r²SCAN on r²SCAN+rVV10 geometries predicts that a surface Cu atom (bonded to O, and to N of the adsorbate; 0.4 Å below the adsorbate-free surface's top heavy atom) beside reacted SiH3(NiPr2) (split into C6H16NSi (on Cu and O) and H (on Cu)) on clean Cu2O(111) surface (surface coverage 0.81 nm⁻²) (remark: another termination may be more stable; the surface is metastable, as it has a lower form; includes a rearrangement of the slab; other products may be lower) has a ground-state Bader charge of Cu of 0.54 e and a Bader charge of Cu with the core hole (hole charge included) of 1.11 e.
r2SCAN meta-GGA predicts that a copper atom occupying a nickel lattice site (Cu_Ni) in Ni2Al3 (P-3m1, no. 164) has a net Bader charge of copper of -2.04 e, a Cu site moment, m(Cu) of 0 μ_B, a relaxation volume ΔV_rel of 2.2 Å^3, a shortest copper-aluminum distance of 2.46 angstrom and a shortest copper-nickel distance of 2.70 angstrom.
r2SCAN meta-GGA gives copper interstitial migration in Ta4N3 (I4/mmm, no. 139) (vacancy-ordered B1 superstructure) a Bader charge on Cu at the saddle point of -0.85 e, a magnetic moment of Cu at the transition state of 0 μ_B, a defect relaxation volume in the saddle-point configuration of 15.7 Å^3, a d_min(Cu-Ta) at the TS of 2.16 angstrom and a d_min(Cu-N) at the TS of 2.72 angstrom.
r2SCAN meta-GGA gives (0001) cleavage through a layer of substitutional Cu on Ru sites in Ru (P63/mmc, no. 194) (Γ_Cu = 5.26 nm⁻² (1 per 3 primitive 2D cells), cell charge q = 0, cleavage between atomic planes spaced by 2.13 Å, pre-cleavage state with Cu in the host) a net Bader charge of copper of 0.05 e, a shortest copper-ruthenium distance of 2.657 angstrom and an elongation along the sheet normal of 0.01 angstrom.